Simulation summary

Within PBEsol, monoclinic ZrO2 (P21/c) with uncompensated O vacancies on 3.12% of O sites (in-plane lattice fixed to that of the (001)-oriented polar phase under +2% biaxial strain, own lowest-energy orientation, Zr32O62 supercell) (remark: not checked against measurements) is found to have an energy relative to the polar orthorhombic Pca2_1 film of -72.5 meV per formula unit.